Simulation summary

Compound, System, Functional, Remark, Result
free-standing (101) slab of polar orthorhombic (Pca21) ZrO₂ with 8 cation layers, "[001] polar axis, fluorine replacing oxygen 2 for 1, 1 O replaced per 37 Å² on each face, face polarity from the unrelaxed cut", one-shot HSE06 on r2SCAN+rVV10 orbitals and geometries, "not checked against measurements; the film left that phase as it relaxed, and what it became depends on the search; the k-mesh can miss a band edge", ionization potential E_vac − E_VBM at the positively polarized surface 8.86 eV; E_vac − E_VBM at the negative polar surface 8.85 eV; electron affinity of the positive polar surface 3.30 eV; electron affinity (EA) on the face with negative polarisation charge 3.29 eV; computed band gap E_g (counting any surface states) 5.56 eV
free-standing (111) slab of polar orthorhombic (Pca21) Hf₀.₅Zr₀.₅O₂ with 3 cation layers, "polar axis c, Hf and Zr in alternate planes, in-plane lattice relaxed, with areas as cut, bare", r2SCAN+rVV10, the same calculation in HSE06 missed its lab check; the k-mesh can miss a band edge, bulk-based ionization potential (IP) of the positive polar face 6.68 eV; ionisation energy from the bulk band edge (polarisation's negative face) 7.87 eV
a free-standing (101) film of 6 cation layers cut from polar orthorhombic (Pmn21) HfO2, "indexed on a 3.4 × 5.1 × 3.8 Å cell, bare, faces named by its polarization as cut", one-shot HSE06 on r2SCAN+rVV10 orbitals and geometries, "not checked against measurements; the film left that phase as it relaxed, and what it became depends on the search; the k-mesh can miss a band edge", ionization potential E_vac − E_VBM at the positively polarized surface 8.21 eV; E_vac − E_VBM at the negative polar surface 8.21 eV; electron affinity of the positive polar surface 2.84 eV; electron affinity (EA) on the face with negative polarisation charge 2.84 eV; computed band gap E_g (counting any surface states) 5.38 eV